crystal  space group  case  method  remark  result
gas-phase reaction AlMeCl2 + H2O → AlCl2(OH) + CH4  -  -  transition-state theory on ωB97M-V//PBE0-D3(BJ)  not checked against measurements; the reactants first form a complex; the barrier from the reactants' complex may be much higher  base-10 logarithm of the per-molecule reaction rate in s⁻¹ at 200 °C and p(co-reactant) = 100 Pa 3.2; base-10 logarithm of the per-molecule reaction rate in s⁻¹ at 300 °C and p(co-reactant) = 100 Pa 3.1; base-10 logarithm of the per-molecule reaction rate in s⁻¹ at 400 °C and p(co-reactant) = 100 Pa 3.1
bond scission in CH<sub>3</sub>CH<sub>2</sub>CH<sub>2</sub>CH* yielding CH<sub>3</sub>CH<sub>2</sub>CH<sub>2</sub>C* + H* on Si-terminated HfSi(210) (axes chosen so that b < c < a)  -  -  harmonic transition-state theory on RPBE//rev-vdW-DF2  -  log10 of the rate constant of the forward reaction in s⁻¹ at 200 °C 2.5; log10 of the rate constant of the forward reaction in s⁻¹ at 300 °C 4.4; log10 of the rate constant of the forward reaction in s⁻¹ at 400 °C 5.8; 300 °C reverse rate constant per site at unit coverages, log10(k/s⁻¹) 7.3
fluorine-passivated wurtzite ZnO(10-10) with 11.9 fluorine atoms per nm²  -  ligand transfer F* + Al(CH3)3 → CH3* + AlF(CH3)2, which hands CH3 to a top Zn atom (originally bonded to 4 F and 1 O; already with 1 CH3 in place of as many F; already 4.5 Å from its original site), surface unit cell of 1.34 nm²  rev-vdW-DF2//r2SCAN+rVV10  r2SCAN+rVV10 missed its lab check on barriers; a higher saddle may lie on the way; a lower path may exist; the barrier may be largely the molecule's release from another site; the surface is metastable, as it has a lower form  energy barrier from the adsorbed state 0.88 eV; transition-state energy relative to the separated reactants -0.82 eV; reverse activation energy from an intermediate 0.28 eV; overall activation energy with desorption included, taken as the largest climb from any state to a later one 1.24 eV
the reaction RuCl2(CO)2* → RuCl2(CO)* + CO* on Ru(0001) precovered with 9.8 O per nm²  -  1.02 nm² cell  r2SCAN+rVV10//rev-vdW-DF2  the same calculation in rev-vdW-DF2 missed its lab check on clean surfaces' barriers; the barrier may be too high, as the path starts above the reactants' lowest state  activation barrier relative to the adsorbed reactant 1.06 eV; transition-state energy relative to that on the clean surface, both referenced to the gas phase 3.00 eV
polar Pca2₁ ZrO<sub>2</sub> containing Al on 6.25% of cation sites together with compensating O-site vacancies on 1.56% of O sites  -  (111)-oriented film at +1% epitaxial strain, biaxial, one Zr<sub>30</sub>Al<sub>2</sub>O<sub>63</sub> special quasirandom structure, uniform switching through the Pbcm phase, oxygen ions passing through the cation planes  LDA  not checked against measurements  polarization switching barrier 138.4 meV per formula unit; energy difference between the reversed and initial states at fixed dopant positions 18.2 meV per formula unit; P<sub>sp</sub> (half the switching charge along c) 73.4 μC cm⁻²
gas-phase reaction ZrI4 → ZrI3 + I  -  -  ωB97M-V//PBE0-D3(BJ)  not checked against measurements  heat of reaction, ΔH, at 298 K 305.9 kJ mol⁻¹
F on O's site in amorphous In-Ga oxide (In:Ga = 1:5)  -  mean over sites  r²SCAN  a learned potential made the glass; not checked against measurements; some of its traps are shallow in r2SCAN, and may ionise in a larger cell  transition level (+1/−1) below E<sub>c</sub> -0.59 eV
β-Si<sub>3</sub>N<sub>4</sub>(0001) substrate with reactive-site densities of 6.0 NH<sub>2</sub>/nm² and 6.0 NH/nm²  -  reaction N-BCl2* + NH3 + NH3 → N-BCl(NH2)* + NH3·HCl (co-reactant's ligand exchange; following N-H* + BCl3 → N-BCl2* + HCl; the grafted B is bonded to one NH of the surface), surface cell area 1.50 nm²  HSE06-D3(BJ)//r2SCAN+rVV10  not checked against measurements  E<sub>coads</sub> of both molecules before reaction, negative = bound -1.36 eV; E(adsorbed products) − E(separated reactants), before desorption -1.51 eV
amorphous In-Ga-Zn oxide (In:Ga:Zn = 5:1:6)  -  O atom (bonded to 1 In and 3 Zn; 2.78 Å from the defect) at an O vacancy holding two H (charge 0; as two H on metals; the missing O was bonded to 3 In; nearest metals In at 2.0 Å, In at 2.4 Å, In at 2.5 Å, In at 2.6 Å and In at 3.1 Å)  LAK on r2SCAN geometries  such values missed their lab check; a learned potential made the glass; includes a lasting rearrangement of the glass  ¹⁷O NMR quadrupolar coupling parameter C_Q -1.93 MHz
4H-SiC  P63mc  interstitial Ti, 4H polytype, charge 0, spin 1, about Cs symmetry, nucleus: Si with 4 C at 1.87 to 1.98 Å and 1 Ti at 2.40 Å, 2.4 Å from the atom with the most spin  DD-PBE0 on HSE06 geometries  the ground state is unsure; the isotropic part lacks core polarization  ²⁹Si isotropic hyperfine coupling constant 13.3 MHz; anisotropic HF interaction constant b for ²⁹Si (defined by A∥ = a + 2b) -0.97 MHz
FeCp2 adsorbed on α-cristobalite SiO2(101) with 4.9 single silanols per nm²  -  coverage 0.61 per nm², intact  r2SCAN+rVV10  -  shortest non-bonded adsorbate Fe to surface H distance 3.02 Å; largest adsorption-induced change in Fe-C bond length 0.013 Å
wurtzite AlN  P63mc  C on N's site next to a vacancy of Al, charge -2, atom: C with 3 Al at 1.92 Å, part of the defect  r²SCAN  -  ground-state partial charge on carbon from Bader analysis -1.83 e